{"compound": "Hf2Si2O5N2 glass", "system": "one Ar atom, at one cell's bottleneck, in a ring of 1 Hf, 5 Si, 4 N and 2 O atoms, centred 2.06 Å from the nearest atom of the undisturbed glass, closest contact Ar to O 2.43 Å", "method": "PBE0-D3(BJ) on r²SCAN+rVV10 geometries", "remark": "not checked against measurements; a learned potential made the glass; the energy may include a settling of the glass", "barrier to diffusion (highest point of the easiest path through the glass, relative to the lowest site) [eV]": 2.60}
{"compound": "hexagonal La2O3, clean (0001) surface", "system": "ordered monolayer of the amine C6H7N (R-NH2 → RNH2*, R = phenyl), 4.99 molecules per nm², 2 per cell", "method": "optB88-vdW on rev-vdW-DF2 geometries", "remark": "this kind of calculation missed its lab check; such changes were mostly too negative", "change in work function on coating (the step in the vacuum level, with no band bending) [eV]": -0.39}
{"compound": "m-HfO2", "system": "S substitutional on O paired with a W substitutional on Hf, charge +1, spin 1/2, on the O site with 4 Hf at a mean 2.20 Å, about C1 symmetry, nucleus: S with 1 W at 2.27 Å and 3 Hf at 2.44 to 2.50 Å, part of the defect, 2.27 Å from the atom with the most spin", "method": "PBEsol on HSE06 geometries", "remark": "the isotropic part lacks core polarization", "isotropic ³³S hyperfine coupling a [MHz]": -5.68, "axial ³³S hyperfine coupling b (A∥ = a + 2b) [MHz]": 2.99}
{"compound": "non-crystalline In-Zn oxide of metal composition In:Zn = 5:1", "system": "O atom (bonded to 3 In and 1 Zn at 2.08 to 2.32 Å), defect-free, quenched sample 7", "method": "LAK on r²SCAN geometries", "remark": "such values missed their lab check; a learned potential made the glass", "quadrupole coupling C_Q of ¹⁷O [MHz]": 1.61}